DFT results

Task: estimate the HSE06 hybrid DFT result for Pt on In's site in amorphous InGaZnO4 (remark: this method missed its lab check; a learned potential made the glass; only 3 of 6 sites gave a value).
Answer: standard deviation over sites of the vertical level above valence band (charge +1 to 0) 0.26 eV

Task: estimate the HSE06 hybrid DFT result for C on Hf's site in amorphous HfO2 (remark: this method missed its lab check; a learned potential made the glass; only 3 of 6 sites gave a value).
Answer: standard deviation over sites of the vertical level above valence band (charge -1 to -2) 0.58 eV

Task: estimate the HSE06 hybrid DFT result for the Mo(Si) defect in non-crystalline SiO2 (remark: this method missed its lab check; a learned potential made the glass; HSE06 spreads holes too much in silica).
Answer: standard deviation over sites of the vertical level above valence band (charge +2 to +1) 0.63 eV, standard deviation over sites of the vertical level above valence band (charge +1 to +2) 0.28 eV, standard deviation over sites of the vertical level above valence band (charge +1 to 0) 0.15 eV, standard deviation over sites of the vertical level above valence band (charge 0 to +1) 0.10 eV and standard deviation over sites of the vertical level above valence band (charge -1 to 0) 0.44 eV

Q: What does HSE06 hybrid DFT give for the P(Ga) defect in non-crystalline Ga2O3 (remark: this method missed its lab check; a learned potential made the glass; only 2 of 6 sites gave a value)?
A: The standard deviation over sites of the vertical level above valence band (charge +1 to +2) is 1.10 eV.